Calculated properties

compound	case	method	remark	result
Mo grain-boundary diffusion in the (112̄2)[11̄00] symmetric tilt GB of HCP Ru	-	RPBE	the same calculation in r2SCAN missed its lab check	E_segr vs the solute in its ground-state site in bulk Ru (<0 = bound) -0.14 eV
interstitial hydrogen in amorphous indium silicon oxide (In:Si = 5:1)	155-atom supercell, sample 4	r2SCAN + transition-state theory	a learned potential made the glass; the activation energy is too high, to judge by measurements on In-Ga-Zn oxides	Ea from an Arrhenius fit of the defect diffusivity over 100–400 °C, charge state +1 1.41 eV; log10 of the Arrhenius prefactor of the diffusivity in cm²/s for charge +1 between 100 and 400 °C -0.8
amorphous InGaO_x (In/Ga = 1/5)	O atom (bonded to 3 Ga; 3.32 Å from the defect) at interstitial H (charge -1; as a hydroxyl; nearest metals Ga at 2.4 Å, Ga at 2.5 Å, Ga at 2.5 Å, Ga at 2.7 Å and Ga at 2.8 Å)	r2SCAN	not checked against measurements; a learned potential made the glass; metals trap two of the electrons, and in HSE06 such forms are almost never as stable as charge +1; without the cell's charged background, about 0.2 eV higher per unit of positive charge; with the core hole its sign may differ	O 1s binding energy shift in the initial-state approximation, relative to the O mean in the pristine film -0.19 eV; change in the atom's initial-state O 1s binding energy on introducing the defect -0.06 eV
isolated Sn adatom at the A-type step (square microfacet) of Ti(0001)	-	RPBE	the same calculation in r2SCAN+rVV10 missed its lab check on barriers	barrier to adatom hopping along the ascending step edge, on the lower terrace side 0.197 eV; step-down diffusion barrier via the hopping mechanism, relative to the upper-edge site 1.030 eV; energy barrier for an adatom at the upper step edge to descend by exchange with a step-edge atom 0.296 eV
additional bismuth atom in the amorphous Mo₂C matrix	initial guess: largest voids, structure relaxed, mean across sites	PBEsol on r2SCAN geometries	not checked against measurements; a learned potential made the glass	E_sol (ref. bulk Bi) 3.06 eV
gallium silicate model compound SiF₃-OGa(OH)₂(H₂O) undergoing neutral Si–O hydrolysis in aqueous medium	neat H₂O, associative path, 3 added explicit H₂O	ωB97M-V/C-PCM//B3LYP-D4	this method missed its lab check; includes the metal's uptake of water; the metal may hold too few waters; forms with a further bridge, which can be much lower, were left out	relative free energy of the product complex (PC) at 25 °C, with the sum of the isolated reactants set to zero 4.0 kJ/mol
amorphous InZnO_x (In/Zn = 1/5)	O atom (bonded to 4 Zn; 3.83 Å from the defect) at interstitial H (charge -1; as a hydroxyl; nearest metals Zn at 2.0 Å, Zn at 2.3 Å, Zn at 2.5 Å, Zn at 2.5 Å and Zn at 2.8 Å)	r2SCAN	such values missed their lab check; a learned potential made the glass; it may ionize in a larger cell; metals trap two of the electrons, and in HSE06 such forms are almost never as stable as charge +1	¹⁷O C_Q -0.92 MHz; asymmetry ηQ of the quadrupole coupling tensor 0.63
gaseous AsOF2	name: difluorooxoarsenic	binary-encounter-Bethe (BEB) theory on G0W0 levels//ωB97X-D3(BJ)	not checked against measurements	σ_ion (total, electron impact, 15 eV) 0.250 Å²; σ_ion (total, electron impact, 20 eV) 1.32 Å²; σ_ion (total, electron impact, 30 eV) 3.43 Å²; σ_ion (total, electron impact, 50 eV) 5.63 Å²; σ_ion (total, electron impact, 70 eV) 6.48 Å²; σ_ion (total, electron impact, 100 eV) 6.78 Å²
amorphous multicomponent oxide with In, Ga and Zn cations in a mole ratio of 1:3:2	In atom (bonded to 5 O; 2.63 Å from the defect) at interstitial H (charge +1; as a hydroxyl; nearest metals Ga at 2.4 Å, In at 2.6 Å, Ga at 2.7 Å, Zn at 2.9 Å and Ga at 3.2 Å)	LAK on r2SCAN geometries	such values missed their lab check, which had only other elements; a learned potential made the glass	C_Q(¹¹⁵In) -346 MHz
Ir(CH2CHCH2)(CO)3 adsorbed on Ir(211) precovered with 2.2 CH2CHCH2 per nm²	1.82 nm² cell	r2SCAN+rVV10//rev-vdW-DF2	the same calculation in rev-vdW-DF2 missed its lab check on clean surfaces; it may split as it lands	adsorption energy E_ads (negative = bound) -3.95 eV
gas-phase adduct of Al(CH₃)₃ with PH₃ preceding protonolysis to Al(CH₃)₂(PH₂) and CH₄	spin-zero state	ωB97X-D3(BJ)	-	ΔS with respect to the free reactants at 298 K and 1 bar -141.0 J/(mol K); net Hirshfeld charge on the first reactant moiety -0.28 e
OH-terminated α-quartz SiO₂(0001) (geminal silanols, 9.7 OH/nm²)	etch step (*O)2SiCl2 + HCl(g) + H2O(g) → (*O)SiCl3 + *OH + H2O(g) (HCl breaking the Si-O back bond, with H2O as the proton's relay), simulation cell of 1.44 nm²	transition-state theory on HSE06-D3(BJ)//r2SCAN+rVV10 with a ωB97M-V cluster correction	r2SCAN+rVV10 missed its lab check on barriers; a lower path may exist; a proton is already shared or passed in the adsorbed state	log10(k/s⁻¹) for barrier crossing from the adsorbed state at 25 °C -25.2; log10(k/s⁻¹) for barrier crossing from the adsorbed state at 250 °C -9.6; log10(k/s⁻¹) for barrier crossing from the adsorbed state at 600 °C -1.3